the CH3OH* → CH3O* + H* reaction on toluene-precovered (1.1 toluene/nm²) Mo(110) (1.75 nm² cell) was studied in optB88-vdW//rev-vdW-DF2 (remark: not checked against measurements), where its energy of reaction with all species adsorbed separately equals -1.61 eV. the reaction H2* → 2 H* on Al-terminated Al3Ti(110) precovered with 8.6 I per nm² (1.4 nm² cell) was studied in RPBE//rev-vdW-DF2 (remark: not checked against measurements; the surface itself rearranges; the layer rearranges into a lower form than its reference; an adsorbed state may be short-lived; the layer has a lower arrangement that the search missed; the search may have missed a lower arrangement of the layer; may include a further rebuilding of the surface), where its energy of reaction with all species adsorbed separately equals -0.23 eV. surface CHNH splitting into CH and NH, all adsorbed, on Al/Ni-terminated NiAl(110) precovered with 5.3 Al(CH3) per nm² (0.94 nm² cell) was studied in optB88-vdW//rev-vdW-DF2 (remark: not checked against measurements; an adsorbed state may be short-lived), where its energy of reaction with all species adsorbed separately equals -0.10 eV. Within PBE0-D3(BJ) on r2SCAN+rVV10 geometries, the reaction Si-O + H2 → Si-H + H-O of one molecule with one Si-O bond in glassy Hf2Si2O5N2 (at one 1.59 Å bond picked as typical, with the attacked Si bonded to 2 O and 2 N, and the leaving O to 1 Si and 1 Hf at an angle of 171° to the bond) (remark: the same calculation in r2SCAN+rVV10 missed its lab check on reaction energies; a learned potential made the glass; the search is unsure in glasses with a metal; the attacked bond doesn't fully break) is found to have an E(product) − E(empty glass) − E(free molecule) of 1.16 eV. The ligand transfer F* + AlCl(CH3)2 → CH3* + AlFCl(CH3), which hands CH3 to a top Sc atom (originally bonded to 5 F; already with 1 CH3 in place of as many F) on ScF3(100) (5-fold-coordinated site) (1.62 nm² cell) was studied in rev-vdW-DF2//r2SCAN+rVV10 (remark: not checked against measurements; other bonds change too), where its ΔE from separated reactants to adsorbed products, prior to desorption equals -0.25 eV. the Si2H6* → 2SiH3* step on Si-terminated NbSi2(10-12) + 13.7 Si/nm² (1.53 nm² cell) was studied in rev-vdW-DF2 (remark: not checked against measurements; the layer has a lower arrangement that the search missed), where its energy of reaction with all species adsorbed separately equals -1.01 eV. Within r2SCAN+rVV10//rev-vdW-DF2, the HCOOH* → COOH* + H* step on ruthenium(0001) carrying 1.9 preadsorbed 1,3-cyclohexadiene (chd) molecules per nm² (1.59 nm² cell, chd: 1,3-cyclohexadiene) (remark: not checked against measurements) is found to have an energy of reaction with all species adsorbed separately of -1.04 eV. the reaction SiHCl3* → SiHCl2* + Cl* on Ru/Si-terminated CsCl-type RuSi(110) with 16.5 Ru per nm² preadsorbed (0.97 nm² cell) was studied in optB88-vdW//rev-vdW-DF2 (remark: not checked against measurements; the program warned about an electronic state; an adsorbed state may be short-lived; it may split as it lands; the surface itself rearranges), where its energy of reaction with all species adsorbed separately equals -2.45 eV.